| Crystal | Symmetry | System | Functional | Remark | Result |
|---|---|---|---|---|---|
| 4H-SiC | No. 186 | nitrogen–nitrogen complex (N_C–N_i), C k-site, spin moment 1 μB at q = +1, 0 μB at q = 0, not the ground-state structure at q = 0 but a metastable one | hybrid DFT (HSE06) | it has rearranged away from the named sites; the carrier changes its orbital on the way; from an extrapolated curve; such barriers missed their lab check, and real ones can be far lower | classical capture barrier from the configuration-coordinate curves (hole capture at charge 0) 0.01 eV |
| wurtzite GaN | P63mc | B on Ga's site next to a vacancy of N, net spin 0 μB at charge +3 and 1 μB at charge +2 | HISS | one charge is never the lowest (negative U); from an extrapolated curve; such barriers missed their lab check, and real ones can be far lower | classical capture barrier from the configuration-coordinate curves (electron capture at charge +3) 0.70 eV |
| bixbyite In2O3 | Ia-3 | Se on O's site, net spin 0 μB at charge +4 and 1 μB at charge +3 | DD-r²SCAN | it has rearranged away from the named sites; one charge is never the lowest (negative U); from an extrapolated curve; such barriers missed their lab check, and real ones can be far lower | classical capture barrier from the configuration-coordinate curves (electron capture at charge +4) 0.11 eV; Marcus capture barrier (electron capture at charge +4) 0.10 eV |
| α-Al2O3 | - | nitrogen–vacancy complex (N_O–Va_O), N↑ − N↓ equivalent to 1 μB at q = 0 and 0 μB at q = -1 | hybrid DFT (HSE06) | such barriers missed their lab check, and real ones can be far lower | classical capture barrier from the configuration-coordinate curves (electron capture at charge 0) 0.69 eV; Marcus capture barrier (electron capture at charge 0) 0.52 eV; Marcus capture barrier (hole capture at charge -1) 1.41 eV |
| baddeleyite-type HfO2 | - | carbon–silicon complex (C_O–Si_Hf), 4-fold Hf-coordinated O site, mean distance 2.20 Å, total magnetic moment 0 μB for q = 0 and 1 μB for q = -1 | hybrid DFT (HSE06) | it has rearranged away from the named sites; one charge is never the lowest (negative U); a lower electronic state was found; one vibration describes it poorly; the host also self-traps holes; such barriers missed their lab check, and real ones can be far lower | classical capture barrier from the configuration-coordinate curves (hole capture at charge -1) 0.78 eV |
| α-quartz SiO2 | P3221 | F on O's site next to Mg on Si's site, net spin 0 μB at charge +1 and 1 μB at charge 0 | HISS | it has rearranged away from the named sites; a lower electronic state was found; one vibration describes it poorly; from an extrapolated curve; such barriers missed their lab check, and real ones can be far lower | classical capture barrier from the configuration-coordinate curves (electron capture at charge +1) 0.08 eV |
| β-Ga2O3 | C2/m | Co on Ga's site, on the Ga site with 6 O neighbours at a mean 2.00 Å, net spin 0 μB at charge 0 and 1 μB at charge -1, in a metastable form at charge -1 | HISS | the spin is unsure; a lower electronic state was found; a real capture probably passes through an excited state; such barriers missed their lab check, and real ones can be far lower | classical capture barrier from the configuration-coordinate curves (electron capture at charge 0) 0.02 eV; Marcus capture barrier (electron capture at charge 0) 0.02 eV |
| GaAs | - | carbon–vacancy complex (C_As–Va_As), total magnetic moment 0 μB for q = 0 and 1 μB for q = -1, metastable configuration at q = 0 | DFT (r2SCAN) | one charge is never the lowest (negative U); such barriers missed their lab check, and real ones can be far lower | classical capture barrier from the configuration-coordinate curves (electron capture at charge 0) 0.06 eV; Marcus capture barrier (electron capture at charge 0) 0.05 eV |
| diamond cubic Si | Fd-3m | Ga on Si's site next to interstitial Fe, net spin 4 μB at charge +1 and 3 μB at charge 0 | HISS | the carrier changes its orbital on the way; from an extrapolated curve; such barriers missed their lab check, and real ones can be far lower | classical capture barrier from the configuration-coordinate curves (electron capture at charge +1) 2.19 eV; classical capture barrier from the configuration-coordinate curves (hole capture at charge 0) 0.25 eV |
| AlN | - | calcium–vacancy complex (Ca_Al–Va_Al), N↑ − N↓ equivalent to 0 μB at q = 0 and 1 μB at q = -1 | DFT (r2SCAN) | a lower electronic state was found; the spin is unsure; such barriers missed their lab check, and real ones can be far lower | classical capture barrier from the configuration-coordinate curves (electron capture at charge 0) 1.88 eV; Marcus capture barrier (electron capture at charge 0) 1.73 eV; classical capture barrier from the configuration-coordinate curves (hole capture at charge -1) 0.26 eV; Marcus capture barrier (hole capture at charge -1) 0.07 eV |
| InGaZnO4 | P2/m | N on O's site next to Sn on In's site, with its cations ordered, on the In site with 6 O neighbours at a mean 2.19 Å and the O site with 3 In + 1 Zn neighbours at a mean 2.12 Å, net spin 2 μB at charge +2 and 1 μB at charge +1, in a metastable form at charge +1 | HISS | one charge is never the lowest (negative U); the pair isn't bound at some charges; from an extrapolated curve; such barriers missed their lab check, and real ones can be far lower | classical capture barrier from the configuration-coordinate curves (electron capture at charge +2) 0.55 eV |
| rutile SnO2 | - | cadmium incorporated on the tin sublattice, total magnetic moment 3 μB for q = +1 and 2 μB for q = 0, metastable configuration at q = 0 | HISS | such barriers missed their lab check, and real ones can be far lower | classical capture barrier from the configuration-coordinate curves (electron capture at charge +1) 1.68 eV; Marcus capture barrier (electron capture at charge +1) 2.29 eV; classical capture barrier from the configuration-coordinate curves (hole capture at charge 0) 0.01 eV; Marcus capture barrier (hole capture at charge 0) 0.00 eV |
| alpha-quartz GeO2 | P3121 | F on O's site, net spin 1 μB at charge 0 and 0 μB at charge -1, in a metastable form at charge 0 | DFT (r2SCAN) | one charge is never the lowest (negative U); it has rearranged away from the named sites; one vibration describes it poorly; such barriers missed their lab check, and real ones can be far lower | classical capture barrier from the configuration-coordinate curves (electron capture at charge 0) 0.23 eV |
| HfZrO4 | No. 7 | gold incorporated on the hafnium sublattice, N↑ − N↓ equivalent to 0 μB at q = -3 and 1 μB at q = -4 | hybrid DFT (HSE06) | it has rearranged away from the named sites; one charge is never the lowest (negative U); such barriers missed their lab check, and real ones can be far lower | classical capture barrier from the configuration-coordinate curves (electron capture at charge -3) 0.27 eV |
| monoclinic ZrO2 | P21/c | Cu on Zr's site, net spin 1 μB at charge 0 and 0 μB at charge -1 | DFT (r2SCAN) | the spin is unsure; such barriers missed their lab check, and real ones can be far lower | classical capture barrier from the configuration-coordinate curves (electron capture at charge 0) 1.96 eV |
| MgO | - | hydrogen in an interstitial position, N↑ − N↓ equivalent to 1 μB at q = 0 and 0 μB at q = -1 | DD-r²SCAN | one charge is never the lowest (negative U); such barriers missed their lab check, and real ones can be far lower | classical capture barrier from the configuration-coordinate curves (electron capture at charge 0) 0.13 eV; Marcus capture barrier (electron capture at charge 0) 0.17 eV; classical capture barrier from the configuration-coordinate curves (hole capture at charge -1) 2.06 eV; Marcus capture barrier (hole capture at charge -1) 1.15 eV |
| InP | - | antimony incorporated on the indium sublattice, N↑ − N↓ equivalent to 1 μB at q = +1 and 0 μB at q = 0 | DD-r²SCAN | such barriers missed their lab check, and real ones can be far lower | classical capture barrier from the configuration-coordinate curves (electron capture at charge +1) 0.02 eV; Marcus capture barrier (electron capture at charge +1) 0.01 eV; classical capture barrier from the configuration-coordinate curves (hole capture at charge 0) 1.69 eV; Marcus capture barrier (hole capture at charge 0) 1.30 eV |
| cubic diamond (C) | - | silicon–hydrogen complex (Si_C–H_i), total magnetic moment 1 μB for q = 0 and 0 μB for q = -1, metastable configuration at q = -1 | DFT (r2SCAN) | the pair isn't bound at some charges; such barriers missed their lab check, and real ones can be far lower | classical capture barrier from the configuration-coordinate curves (electron capture at charge 0) 1.64 eV; Marcus capture barrier (electron capture at charge 0) 1.69 eV |
| zinc-blende SiGe | No. 216 | copper incorporated on the silicon sublattice, ordered compound, not a random alloy, M_tot(q = -2) = 1 μB, M_tot(q = -3) = 0 μB | hybrid DFT (HSE06) | from an extrapolated curve; such barriers missed their lab check, and real ones can be far lower | classical capture barrier from the configuration-coordinate curves (hole capture at charge -3) 1.85 eV |
| cubic Y2O3 | - | cobalt incorporated on the yttrium sublattice, Y site, CN = 6 (O), d_avg = 2.28 Å, M = 6 μB (q = +2), 5 μB (q = +1), metastable at q = +1 | hybrid DFT (HSE06) | the same atoms are lower as another defect; the spin is unsure; a lower electronic state was found; the carrier changes its orbital on the way; the host also self-traps holes; from an extrapolated curve; such barriers missed their lab check, and real ones can be far lower | classical capture barrier from the configuration-coordinate curves (hole capture at charge +1) 0.04 eV |
| hexagonal La2O3 | No. 164 | nickel incorporated on the lanthanum sublattice, N↑ − N↓ equivalent to 5 μB at q = +2 and 4 μB at q = +1 | HISS | the same atoms are lower as another defect; the spin is unsure; from an extrapolated curve; such barriers missed their lab check, and real ones can be far lower | classical capture barrier from the configuration-coordinate curves (electron capture at charge +2) 2.41 eV |
| ZnO | - | native oxygen interstitial, N↑ − N↓ equivalent to 1 μB at q = +1 and 0 μB at q = 0 | DFT (r2SCAN) | one charge would lose its carrier to a band; from an extrapolated curve; such barriers missed their lab check, and real ones can be far lower | classical capture barrier from the configuration-coordinate curves (electron capture at charge +1) 0.08 eV; Marcus capture barrier (electron capture at charge +1) 0.19 eV; classical capture barrier from the configuration-coordinate curves (hole capture at charge 0) 0.22 eV; Marcus capture barrier (hole capture at charge 0) 0.25 eV |
| rutile TiO2 | - | mercury incorporated on the titanium sublattice, N↑ − N↓ equivalent to 1 μB at q = -1 and 0 μB at q = -2 | DD-r²SCAN | one charge is never the lowest (negative U); depends on the cell's size; such barriers missed their lab check, and real ones can be far lower | classical capture barrier from the configuration-coordinate curves (electron capture at charge -1) 0.90 eV; Marcus capture barrier (electron capture at charge -1) 0.92 eV |
| zircon-type HfSiO4 | - | germanium incorporated on the hafnium sublattice, N↑ − N↓ equivalent to 1 μB at q = +1 and 0 μB at q = 0 | DD-r²SCAN | the carrier moves to other atoms on the way, and a lower barrier may exist; such barriers missed their lab check, and real ones can be far lower | classical capture barrier from the configuration-coordinate curves (hole capture at charge 0) 0.01 eV; Marcus capture barrier (hole capture at charge 0) 0.00 eV |
| beta-Si3N4 | No. 176 | germanium–hydrogen complex (Ge_Si–H_i), N↑ − N↓ equivalent to 0 μB at q = +1 and 1 μB at q = 0 | DFT (r2SCAN) | it has rearranged away from the named sites; one charge is never the lowest (negative U); one vibration describes it poorly; from an extrapolated curve; such barriers missed their lab check, and real ones can be far lower | classical capture barrier from the configuration-coordinate curves (electron capture at charge +1) 0.62 eV; Marcus capture barrier (electron capture at charge +1) 0.08 eV; Marcus capture barrier (hole capture at charge 0) 0.00 eV |